| formula | symmetry | case | functional | normal strain εn across the shear plane at γ = 21% [%] | normal strain εn across the shear plane at γ = 24.5% [%] | normal strain εn across the shear plane at γ = 28% [%] | normal strain εn across the shear plane at γ = 31.5% [%] | normal strain εn across the shear plane at γ = 35% [%] | normal strain εn across the shear plane at γ = 38.5% [%] |
|---|---|---|---|---|---|---|---|---|---|
| InAs | F-43m | in shear on (001) along [110], other stresses relaxed | r2SCAN | 3.5 | 4.3 | 5.3 | 6.4 | 7.4 | 14.2 |